{"formula": "SrSnO", "sg": "P4/mmm, No. 123", "xc": "r²SCAN", "cell volume per atom [Å3/atom]": 22.2}